| Crystal | Space group | Case | Functional | Remark | Result |
|---|---|---|---|---|---|
| TiMoReSe6 | Cm | -3.6% biaxial strain in the (010) plane, other dimensions held | optB88-vdW | - | DOS within ~0.2 eV of E_F 0.250 states/eV per atom |
| C3Br3N3 | C2/c | - | rVV10 | doubtful | average electron effective mass 1.73 m_e |
| Sn3Si3N8 | C2 | - | revPBE0 | - | calculated electronic band gap 3.53 eV |
| RuAl2 | I4/mmm | +2% uniaxial strain along [110] | PET-OMAD-S+D3(BJ) (machine-learned potential) | - | energy relative to the unstrained structure 4.709 meV per atom; axial stress under uniaxial loading (tensile positive) 5.527 GPa |
| CaMg5GaSn | C2/c | - | PET-MAD-S 1.6 (machine-learned potential) | - | lowest ω_opt(Γ) (< 0 if imaginary) 78.26 1/cm |
| Bi2CF2 | P-3m1 | - | r²SCAN+rVV10 | - | calculated electronic band gap 0.00 eV |
| HfNb5MoN7 | I4mm | - | DFT (PBEsol) | - | formation energy from the elements -1.22 eV per atom |
| AgRhSe2 | R-3m | on the lattice of NaRhSe2 | r2SCAN meta-GGA | - | calculated E_g (direct) 0.474 eV |